DFT results

[HISS] ordered Hf0.5Zr0.5O2 in Pc, No. 7, Pt substitutional on Hf, total magnetic moment 1 μB for q = -3 and 0 μB for q = -4 (remark: it has rearranged away from the named sites; one charge is never the lowest (negative U); this method missed its lab check): (4−/3−) thermodynamic transition level above the valence band edge = 4.55 eV, (4−/3−) thermodynamic transition level below the conduction band edge = 1.94 eV
[r²SCAN+rVV10] S monovacancy in 4% biaxially tensile-strained freestanding single-layer 2H-MoS2 (remark: such values missed their lab check): (1−/0) thermodynamic transition level above the valence band edge = 0.88 eV, (1−/0) thermodynamic transition level below the conduction band edge = 0.00 eV, ε(0/-1) vs. vacuum = -5.03 eV
[r²SCAN+rVV10] W-site Sc in free-standing 2H-WS2 single layer (remark: such values missed their lab check): (2−/1−) thermodynamic transition level above the valence band edge = 1.97 eV, (2−/1−) thermodynamic transition level below the conduction band edge = 0.00 eV, ε(-1/-2) vs. vacuum = -3.98 eV
[HSE06 on r²SCAN geometries] interstitial Al in amorphous Al3O3N, averaged over cells with only the lowest-energy site of each counted (remark: not checked against measurements; a learned potential made the glass; a charge between them is left out, as it didn't stay on the guest): (1+/3+) thermodynamic transition level above the valence band edge = 3.07 eV
[r²SCAN+rVV10 + SOC] free-standing GaS monolayer with an O adatom (remark: the same atoms are lower as another defect; such values missed their lab check): (1−/0) thermodynamic transition level above the valence band edge = 3.03 eV, (1−/0) thermodynamic transition level below the conduction band edge = -0.23 eV, ε(0/-1) vs. vacuum = -3.46 eV, (2−/1−) thermodynamic transition level above the valence band edge = 3.44 eV, (2−/1−) thermodynamic transition level below the conduction band edge = -0.64 eV, ε(-1/-2) vs. vacuum = -3.05 eV
[DD-r²SCAN] baddeleyite-type HfO2, O–Si defect pair (O_i–Si_Hf), most stable geometry for each charge state (remark: not checked against measurements): (2−/0) thermodynamic transition level above the valence band edge = 2.82 eV, pressure dependence of the (0/-2) level above EV, d(ET − EV)/dP = -23 meV/GPa, pressure coefficient of the (0/-2) transition level relative to the conduction band, as depth below the CBM = 31 meV/GPa
[G0W0 from r²SCAN + r²SCAN relaxation energies] wurtzite AlN, interstitial Au atom (remark: a lower state may be missing; spin-orbit coupling matters here, and is left out; less sure for a partly filled d or f shell; an unsure finite-size correction; the host's gap may be too narrow; not converged with the cell's size; not checked against measurements): (1+/2+) thermodynamic transition level above the valence band edge = 0.25 eV
[DD-RSH-CAM] ZnInGaO4 (zinc indium gallium oxide) in R3m, No. 160, Co substitutional on Zn (remark: less sure for a partly filled d or f shell; the host's gap may be too wide; this method missed its lab check): (1+/2+) thermodynamic transition level above the valence band edge = 1.05 eV, (1+/2+) thermodynamic transition level below the conduction band edge = 3.42 eV, (0/1+) thermodynamic transition level above the valence band edge = 2.60 eV, (0/1+) thermodynamic transition level below the conduction band edge = 1.86 eV
[dielectric-dependent range-separated hybrid r²SCAN] free-standing InSe monolayer with an K adatom (remark: depends on the cell's size; such values missed their lab check): (1−/0) thermodynamic transition level above the valence band edge = 3.30 eV, (1−/0) thermodynamic transition level below the conduction band edge = -0.13 eV, ε(0/-1) vs. vacuum = -3.64 eV
[HSE06] nitrogen substituting for oxygen in amorphous gallium zinc oxide with Ga:Zn = 1:5, O site originally coordinated by Ga (1.82 Å) and three Zn (1.94, 2.07 and 2.11 Å) (remark: a learned potential made the glass; not checked against measurements, and a related check on crystals missed; one site in one model; includes a lasting rearrangement of the glass): (1−/1+) thermodynamic transition level above the valence band edge = 1.65 eV
[r²SCAN with HSE06 band edges] α-Ga2O3 in R-3c, No. 167, interstitial Si atom (remark: a lower state may be missing; an unsure finite-size correction; the host's gap may be too narrow): (2+/4+) thermodynamic transition level above the valence band edge = 3.92 eV, (2+/4+) thermodynamic transition level below the conduction band edge = 0.72 eV
[r²SCAN with HSE06 band edges] 4H-SiC in P6_3mc, No. 186, W substitutional on C, 2b site, CN = 4 (Si), d_avg = 1.88 Å (remark: spin-orbit coupling matters here, and is left out; less sure for a partly filled d or f shell; an unsure finite-size correction; the host's gap may be too narrow): (2+/3+) thermodynamic transition level above the valence band edge = 0.75 eV, (2+/3+) thermodynamic transition level below the conduction band edge = 2.39 eV
[r2SCAN] Al dissolved interstitially in amorphous silicon nitride SiN:H with 20% H, averaged over cells with only the lowest-energy site of each counted (remark: not checked against measurements; the glass is a bond-switching model; the guest binds to a flaw of the glass in some cells): (1+/3+) thermodynamic transition level above the valence band edge = 0.43 eV
[DD-RSH-CAM + a hydrogenic model with r²SCAN's band mass] t-Te, substitutional Si dopant (remark: an unsure finite-size correction; not converged with the cell's size; spin-orbit coupling matters here, and is left out; this method missed its lab check): (1−/0) thermodynamic transition level above the valence band edge = 0.00 eV, (1−/0) thermodynamic transition level below the conduction band edge = 0.44 eV
[r2SCAN] interstitial O in amorphous In-Ga-Zn-O with an In:Ga:Zn atomic ratio of 1:4:1, at a site where it rests at charge 0 as a peroxide ion, with O bonded to Ga at 1.85 Å, and O bonded to Ga at 1.87 Å, Ga at 2.26 Å (remark: a learned potential made the glass; not checked against measurements, and a related check on crystals missed; one site in one model; includes a lasting rearrangement of the glass): (2−/0) thermodynamic transition level above the valence band edge = 0.45 eV
[DD-PBE0 on r²SCAN geometries] interstitial Sn in a-SiCN:H with 39 at.% H, averaged over cells with only the lowest-energy site of each counted (remark: not checked against measurements; the glass is a bond-switching model): (0/2+) thermodynamic transition level above the valence band edge = 2.05 eV
[dielectric-dependent range-separated hybrid r²SCAN] a vacancy of P in free-standing monolayer phosphorene (remark: depends on the cell's size; a charge is only barely stable; such values missed their lab check): (0/1+) thermodynamic transition level above the valence band edge = 0.02 eV, (0/1+) thermodynamic transition level below the conduction band edge = 2.13 eV, ε(+1/0) vs. vacuum = -5.74 eV
[dielectric-dependent range-separated hybrid r²SCAN] O2 occupying one selenium site in suspended monolayer GaSe (remark: depends on the cell's size; the defect holds the carrier little better than the perfect sheet does; a charge is only barely stable; such values missed their lab check): (2−/1−) thermodynamic transition level above the valence band edge = 3.66 eV, (2−/1−) thermodynamic transition level below the conduction band edge = 0.08 eV, ε(-1/-2) vs. vacuum = -3.14 eV
[r²SCAN with HSE06 band edges] α-AlF3 in R-3c, No. 167, interstitial C atom (remark: a lower state may be missing; the host's gap may be too narrow): (0/1+) thermodynamic transition level above the valence band edge = 4.43 eV, (0/1+) thermodynamic transition level below the conduction band edge = 6.08 eV, (1−/0) thermodynamic transition level above the valence band edge = 7.31 eV, (1−/0) thermodynamic transition level below the conduction band edge = 3.21 eV, (2−/1−) thermodynamic transition level above the valence band edge = 10.16 eV, (2−/1−) thermodynamic transition level below the conduction band edge = 0.35 eV
[DD-RSH-CAM] trigonal YOF, interstitial P atom (remark: a lower state may be missing; the host's gap may be too wide; this method missed its lab check): (1+/3+) thermodynamic transition level above the valence band edge = 4.99 eV, (1+/3+) thermodynamic transition level below the conduction band edge = 3.53 eV, (1−/1+) thermodynamic transition level above the valence band edge = 5.16 eV, (1−/1+) thermodynamic transition level below the conduction band edge = 3.36 eV, (3−/1−) thermodynamic transition level above the valence band edge = 6.03 eV, (3−/1−) thermodynamic transition level below the conduction band edge = 2.49 eV
[dielectric-dependent range-separated hybrid r²SCAN] W-substitutional N in freestanding ML WSi2N4 (remark: such values missed their lab check): (0/1+) thermodynamic transition level above the valence band edge = 0.62 eV, (0/1+) thermodynamic transition level below the conduction band edge = 2.64 eV, ε(+1/0) vs. vacuum = -5.17 eV, (1−/0) thermodynamic transition level above the valence band edge = 1.61 eV, (1−/0) thermodynamic transition level below the conduction band edge = 1.65 eV, ε(0/-1) vs. vacuum = -4.19 eV
[HSE06] B-Ta2O5, Hf substitutional on Ta (remark: spin-orbit coupling matters here, and is left out; less sure for a partly filled d or f shell; the host's gap is unsure): (1−/1+) thermodynamic transition level above the valence band edge = 0.92 eV, (1−/1+) thermodynamic transition level below the conduction band edge = 3.84 eV
[r²SCAN with HSE06 band edges + a polaron self-interaction correction] tetragonal PbTiO3 in P4mm, No. 99, Sb substitutional on Pb (remark: a charge may not be stable; the host's gap is unsure; this method missed its lab check): (0/1+) thermodynamic transition level above the valence band edge = 2.89 eV, (0/1+) thermodynamic transition level below the conduction band edge = 0.17 eV
[r²SCAN with HSE06 band edges] Ge-I, substitutional In dopant (remark: an unsure finite-size correction; spin-orbit coupling matters here, and is left out; may be too deep; only probably shallow; this method missed its lab check): (1−/0) thermodynamic transition level above the valence band edge = 0.06 eV, (1−/0) thermodynamic transition level below the conduction band edge = 0.70 eV; vs expt.: Ge (Fd-3m): defect level above the valence band = 11.61 meV (for In, acceptor, ionisation energy); Ge (diamond, Fd-3m): defect level above the valence band = 0.0112 eV (for In, acceptor)
[r2SCAN] wurtzite GaN in P63mc, interstitial Co, net spin 3 μB at charge +2 and 2 μB at charge +1 (remark: this method missed its lab check): (1+/2+) thermodynamic transition level above the valence band edge = 0.48 eV, (1+/2+) thermodynamic transition level below the conduction band edge = 1.89 eV
[G0W0 from r²SCAN + r²SCAN relaxation energies] zinc-blende GaAs in F-43m, Sb on Ga's site (remark: spin-orbit coupling matters here, and is left out; not converged with the cell's size; not checked against measurements): (1+/2+) thermodynamic transition level above the valence band edge = 0.79 eV, (0/1+) thermodynamic transition level above the valence band edge = 1.17 eV
[r²SCAN+rVV10 with HSE06 band edges] As2Se3 in C2/m, No. 12, B substitutional on As, 4i Wyckoff site, 6 Se neighbours, mean distance 2.69 Å (remark: a charge may not be stable; this method missed its lab check): (2−/0) thermodynamic transition level above the valence band edge = 0.82 eV, (2−/0) thermodynamic transition level below the conduction band edge = 0.24 eV
[DD-r²SCAN] beta-Si3N4 in P6_3/m, No. 176, Al substitutional on Si, total magnetic moment 1 μB for q = 0 and 0 μB for q = -1: (1−/0) thermodynamic transition level above the valence band edge = 1.15 eV, (1−/0) thermodynamic transition level below the conduction band edge = 5.80 eV
[r²SCAN+rVV10 with HSE06 band edges] 2H-MoSe2, Ti substitutional on Mo (remark: less sure for a partly filled d or f shell; this method missed its lab check): (2−/1−) thermodynamic transition level above the valence band edge = 0.76 eV, (2−/1−) thermodynamic transition level below the conduction band edge = 0.63 eV
[r2SCAN] an extra Ga atom in fluorosilicate glass (SiOF) with 7% F, mean over cells' lowest sites (remark: not checked against measurements; the glass is a bond-switching model; inside a band): (1+/3+) thermodynamic transition level above the valence band edge = -0.05 eV
[HSE06] α-Al2O3 in R-3c, No. 167, interstitial H atom (remark: the host's gap may be too narrow): (1−/1+) thermodynamic transition level above the valence band edge = 5.47 eV, (1−/1+) thermodynamic transition level below the conduction band edge = 2.64 eV
[HSE06] Se_S in free-standing monolayer 1T-ZrS2 (remark: the defect holds the carrier little better than the perfect sheet does; no stable state was found at the charge between them; a charge is only barely stable; such values missed their lab check): (0/2+) thermodynamic transition level above the valence band edge = 0.09 eV, (0/2+) thermodynamic transition level below the conduction band edge = 1.97 eV, ε(+2/0) vs. vacuum = -7.02 eV